CH₂CHCH* → CHCHCH* + H* on Al/Cu-terminated θ-CuAl₂(101)
functional: r2SCAN+rVV10//rev-vdW-DF2
remark: not checked against measurements; the surface itself rearranges
ΔEr (each adsorbed species calculated separately): 0.22 eV

CH₃CHOH on PF₃-precovered Mo(110) (3.6 PF₃/nm²), 1.12 nm² cell
functional: r2SCAN+rVV10//rev-vdW-DF2
remark: the same calculation in rev-vdW-DF2 missed its lab check on clean surfaces
E_form (ref. CH₄(g), H₂O(g), H₂(g)): 0.76 eV
shift in adsorption energy vs. the clean surface (positive if weaker): -0.27 eV

otherwise unpassivated GaN(101̄0) surface, reaction H2O(g) + C2H5* → OH* + C2H6(g) (exchange with a surface group; the molecule's H atom bonds to the surface group's C atom, and the rest of the molecule stays on the surface) at a surface Ga atom, a neighbouring N bears H, 1.32 nm² cell
functional: rev-vdW-DF2//r2SCAN+rVV10
remark: not checked against measurements
energy change on going from the separated reactants to the separated products: -0.70 eV

amorphous phase of In-Ga-Zn-O with 10:1:1 cation stoichiometry, O atom (bonded to 3 In; 3.56 Å from the defect) at an O vacancy (charge 0; the missing O was bonded to 2 In and 1 Ga; nearest metals Ga at 1.5 Å, In at 1.6 Å, In at 2.3 Å, In at 3.2 Å and In at 3.5 Å)
functional: HSE06 on r2SCAN geometries
remark: such values missed their lab check; a learned potential made the glass
nuclear quadrupole coupling constant C_Q of ¹⁷O: 4.94 MHz

the reaction CHCN* → CH* + CN* on Ni/Si-terminated NiSi(010) (axes b < a < c)
functional: optB88-vdW//rev-vdW-DF2
remark: the same calculation in rev-vdW-DF2 missed its lab check
activation energy (Ea) relative to the adsorbed reactant state: 1.04 eV

HfO₂(1̄11) (monoclinic, hydroxylated, terminal OH 2.3/nm², bridging OH 2.3/nm²), band of the O-H stretch of OH bonded to Hf (one mode per cell) at the reacting site before the step O-H* + GaEt3 → O-GaEt2* + C2H6, 1.3 nm² cell
functional: r2SCAN+rVV10
bond length averaged over the stretching bonds: 0.961 Å
Cartesian spring constant between the bonded atoms along the internuclear axis: 49.7 eV/Å²

amorphous gallium zinc oxide with an atomic Ga:Zn ratio of 1:5, Zn atom (bonded to 4 O at 1.99 to 2.14 Å), defect-free, quenched sample 5
functional: LAK on r2SCAN geometries
remark: such values missed their lab check; a learned potential made the glass
nuclear quadrupole coupling constant C_Q of ⁶⁷Zn: 19.9 MHz

layered hexagonal GaN alloyed with Mg and Hf (16.7% and 16.7% of the cation sublattice, respectively), flat layers imposed, clamped to the wurtzite phase's (0001) plane at 0% biaxial strain, one quasi-random Ga32Mg8Hf8N48 cell
functional: r2SCAN
remark: not checked against measurements
film energy relative to the wurtzite-type film: 346.3 meV per formula unit

amorphous In2O3, In atom (bonded to 5 O; 2.80 Å from the defect) at interstitial H (charge -1; as a hydroxyl; nearest metals In at 2.3 Å, In at 2.7 Å, In at 2.7 Å, In at 2.8 Å and In at 3.1 Å)
functional: r2SCAN
remark: not checked against measurements; a learned potential made the glass; it may ionize in a larger cell; metals trap two of the electrons, and in HSE06 such forms are almost never as stable as charge +1; includes a lasting rearrangement of the glass; without the cell's charged background, about 0.2 eV higher per unit of positive charge; with the core hole its sign may differ
initial-state indium 1s core-electron binding energy minus its mean value in the film without defects: -0.04 eV
initial-state In 1s core-level binding energy shift relative to the same atom in the defect-free structure: -0.36 eV

H-terminated Si(100)-(2×1) (one H per dimer atom), band of the bend of CH bonded to two C (the 7th highest in wavenumber of 9 such; one mode per cell) at the reacting site after the step Si-H* + SiPh(OMe)3 → Si-SiPh(OMe)2* + MeOH, 1.2 nm² cell
functional: PBEsol
remark: the product may have lower forms
wave number (harmonic): 836 cm⁻¹

amorphous phase of In-Ga-Zn-O with 1:3:2 cation stoichiometry, Ga atom (bonded to 4 O; 2.65 Å from the defect) at interstitial H (charge -1; as H on metal; nearest metals Zn at 1.6 Å, Ga at 1.9 Å, Ga at 2.7 Å, Zn at 2.7 Å and Zn at 3.6 Å)
functional: LAK on r2SCAN geometries
remark: such values missed their lab check; a learned potential made the glass; usually not the lowest form at this charge
⁷¹Ga quadrupole coupling constant (C_Q): 15.9 MHz

sinoite (Si₂N₂O), N–N complex (N(O)–N(O)), charge -1, spin 1/2, about Cs symmetry, nucleus: Si with 1 O at 1.62 Å and 3 N at 1.72 Å, 4.17 Å from the atom with the most spin, mean of 2 alike
functional: HSE06
remark: this charge is never the stable one; the isotropic part lacks core polarization
²⁹Si isotropic hyperfine coupling constant: -4.89 MHz
anisotropic part b of the silicon-29 hyperfine interaction (where A∥ = a + 2b): -0.66 MHz

orthorhombic MoN (Pnma), vanadium diffusing by the vacancy mechanism, on Mo's site, paired with a vacancy of Mo, axes b < c < a
functional: PBEsol on r2SCAN geometries
remark: not checked against measurements; the perfect host can distort, which makes this less sure
Eb(solute–vacancy), with Eb > 0 for attraction: -0.03 eV

rutile SnO₂, P-for-O substitution, charge +3, P relaxed off the site, like an interstitial beside a vacancy, no free-carrier scattering, 1e20 defects/cm³, 300 K, relaxation-time approximation
functional: r2SCAN + T-matrix and Boltzmann transport
remark: this method missed its lab check on dopants that give free carriers; the defect's scattering is probably a little low
phonon frequency at 50% cumulative lattice thermal conductivity: 2.5 THz
cutoff phonon mean free path for 50% accumulation of κ_lat: 27 nm

α-cristobalite SiO2(101) with 4.9 single silanols per nm², band of the bend of OH bonded to Si (mixed with the Si-O stretch of OH bonded to Si; one mode per cell) at the reacting site after the step O-MoCl4* + H2S → O-MoCl3(SH)* + HCl (earlier: MoCl5 binds at O-H and loses Cl as HCl), 1.6 nm² cell
functional: r2SCAN+rVV10
remark: the product may have lower forms
contribution of the assigned motion to the band: 67 %

the reaction Co(CH2CHCH2)(CO)3* → Co(CH2CHCH)(CO)3* + H* on Co/Si-terminated CoSi(100) precovered with 3.8 CO per nm², 1.56 nm² cell
functional: r2SCAN+rVV10//rev-vdW-DF2
remark: the same calculation in rev-vdW-DF2 missed its lab check on clean surfaces' barriers; the slab's lower magnetic state isn't used
activation energy (Ea) relative to the adsorbed reactant state: 1.16 eV
transition-state energy relative to the separately adsorbed products: 1.31 eV
transition-state energy referenced to the vapor-phase reactant: -1.40 eV

GaP, Si–Si complex (Si(Ga)–Si(Ga)), in its lowest form at each charge
functional: HSE06
remark: not checked against measurements
E(+1/0) - E_VBM: 2.01 eV
pressure coefficient of ε(+1/0) − EV: 2 meV/GPa
pressure coefficient of the (+1/0) transition level relative to the conduction band, as depth below the CBM: -22 meV/GPa

substitutional F on the O site in amorphous Ga-Zn-O (Ga:Zn = 1:2), Fermi level at the conduction band minimum, against ½F2 and ½O2
functional: r2SCAN
remark: a learned potential made the glass; not checked against measurements
SD of E_form over sites (charge state +1): 0.28 eV

the reaction Ta(NH2)I5* → Ta(HI)(NH)I4* on N-terminated ε-TaN(10-11)
functional: r2SCAN+rVV10//rev-vdW-DF2
remark: this method puts whole depositions too far uphill
ΔEr (each adsorbed species calculated separately): 0.97 eV

aqueous [Ga(C2H4NO2)3], octahedral, singlet, ligand bound by 3 amine N and 3 carboxyl O; ligand, in any protonation state: glycinate
functional: B3LYP-D4/C-PCM with no outer waters
length of the shortest bond between Ga and a carboxyl O of the ligand: 1.994 Å
longest bonded Ga–O(carboxy) distance: 2.000 Å
r_min(Ga–N_amine): 2.076 Å
longest Ga–N_amine bond length: 2.092 Å

amorphous gallium zinc oxide with an atomic Ga:Zn ratio of 1:1, Zn atom (bonded to 4 O; 3.98 Å from the defect) at an O vacancy (charge +2; the missing O was bonded to 4 Zn; nearest metals Zn at 1.8 Å, Zn at 2.1 Å, Zn at 2.4 Å, Zn at 2.5 Å and Ga at 3.0 Å)
functional: r2SCAN
remark: such values missed their lab check; a learned potential made the glass
nuclear quadrupole coupling constant C_Q of ⁶⁷Zn: 20.8 MHz
electric field gradient asymmetry parameter: 0.08

perovskite SrHfO3 with 2 In for Hf and 1 O vacancy in 8 formula units, lowest arrangement found, stress-free, space group Pm, pseudocubic axes a ≤ b ≤ c, single domain at 0 K and fixed strain
functional: PBEsol
remark: the same calculation in r2SCAN+rVV10 missed its lab check
orientationally averaged static dielectric constant: 25.4
zero-frequency relative permittivity along a: 28.1
static permittivity in the b direction: 24.0
c-axis static dielectric constant: 24.1

GaAs, O–H complex (O(As)–Hᵢ), charge +1, spin 1/2, about Cs symmetry, nucleus: As with 4 Ga at 2.45 to 2.46 Å, 2.45 Å from the atom with the most spin
functional: r2SCAN on HSE06 geometries
remark: this charge is never the stable one
CQ(⁷⁵As): 12.5 MHz
Voronoi spin population of the atom: 0.044 electrons

wurtzite BeO, Ca–vacancy complex (Ca(Be)–V(Be)), in the lowest form on its migration path
functional: HSE06
remark: a rival form or path lies close; not checked against measurements
minimum eigenvalue of the elastic dipole tensor P(q = -2), electron chemical potential at the VBM (positive for a defect that expands the host): 16.6 eV
intermediate principal component of the defect elastic dipole in charge state -2, Fermi energy at the valence-band maximum, positive for a defect that expands the host: 31.2 eV
largest principal value of the elastic dipole tensor in charge state -2 with the Fermi level at the VBM (positive for lattice expansion): 37.7 eV

polar Pca2_1 ZrO₂(001) slab between the Ti faces of two TiN(111) electrodes shorted together, 8 cation planes thick, rock-salt TiN strained to fit the film, abrupt single-domain model, polarization counted from cubic fluorite, with 1 O removed for each outermost cation at its top interface
functional: r2SCAN+rVV10
remark: not checked against measurements; a band edge is near the Fermi level in r2SCAN+rVV10, so carriers may spill into the film; electrons in the film probably pin an interface's barrier
difference in average electron barrier height of the two interfaces (polarization up minus down): -0.20 eV

amorphous phase of In-Ga-Zn-O with 1:3:6 cation stoichiometry, Zn atom (bonded to 5 O at 1.99 to 2.40 Å), defect-free, quenched sample 8
functional: LAK on r2SCAN geometries
remark: such values missed their lab check; a learned potential made the glass
nuclear quadrupole coupling constant C_Q of ⁶⁷Zn: 9.8 MHz

clean (0001) surface of β-Si₃N₄, surface Si atom (bonded to 3 N, and to F of the adsorbate; 0.2 Å below the adsorbate-free surface's top heavy atom) beside the adsorbed product of the step WF5* → WF4* + F* (earlier: WF6 dissociates at its bond to F), coverage 0.67 per nm²
functional: r2SCAN+rVV10
remark: the surface is metastable, as it has a lower form; the product may have lower forms
d_min(Si–N): 1.63 Å
longest Si–N bond length: 1.84 Å
surface–adsorbate Si–F bond length: 1.57 Å

the gas-phase dissociation PtBr2(CO)2 → PtBr2(CO) + CO
functional: CCSD(T)//ωB97X-D3(BJ)
remark: not checked against measurements
BDE at 0 K: 1.69 eV

amorphous gallium zinc oxide with an atomic Ga:Zn ratio of 5:1, Zn atom (bonded to 4 O; 3.53 Å from the defect) at an O vacancy (charge 0; the missing O was bonded to 3 Ga; nearest metals Ga at 1.6 Å, Ga at 1.7 Å, Ga at 2.3 Å, Ga at 3.2 Å and Ga at 3.3 Å)
functional: LAK on r2SCAN geometries
remark: such values missed their lab check; a learned potential made the glass; includes a lasting rearrangement of the glass
nuclear quadrupole coupling constant C_Q of ⁶⁷Zn: -24.0 MHz

ordered Hf₀.₅Zr₀.₅O₂ (P2₁), Au-for-Hf substitution, an ordered alloy
functional: DD-RSH-CAM
Au–O nearest-neighbour bond length for charge +1: 1.96 Å
off-centre displacement of the Au atom at charge +1: 0.33 Å
Au–O nearest-neighbour bond length for charge 0: 1.99 Å
off-centre displacement of the Au atom at charge 0: 0.28 Å
Au–O nearest-neighbour bond length for charge -1: 1.98 Å
off-centre displacement of the Au atom at charge -1: 0.25 Å

HfF₄(1̄11) surface, reaction Hf(OCH3)3* + F* + CH3OH(g) → Hf(OCH3)4* + HF(g) at a top Hf atom (originally bonded to 6 F), 1.78 nm² cell
functional: r2SCAN+rVV10
remark: not checked against measurements; a state may be metastable
reaction energy for uptake of the ligand: 0.45 eV

4H-SiC, O–P complex (O(C)–P(Si)), 4H polytype, charge +2, Cs symmetry, atom: the defect's P, with 3 C as neighbours
functional: r2SCAN
Einstein frequency along the stiffest axis (all other atoms fixed): 518 cm⁻¹
second-highest vibrational wavenumber from the single-atom partial Hessian (all other atoms frozen): 518 cm⁻¹
single-atom vibrational frequency in the softest direction with all other atoms frozen: 334 cm⁻¹